Computed values

With RS-DDH, we obtain for a substitutional phosphorus impurity at the oxygen site (site 2 of 3) in huntite CaMg₃C₄O₁₂ (1/24 substitution) a calculated widest band gap in the vicinity of the Fermi level of 4.482 eV, a calculated occupied-unoccupied gap of 4.482 eV, a net spin magnetization integrated over the cell of 1 μB and a largest local magnetic moment (spin contribution) of 0.390 μB.